Calculated properties

MgPd3P (space group P21/m) by optB86b-vdW → DOS within ~0.2 eV of E$_{F}$ 0.427 states/eV per atom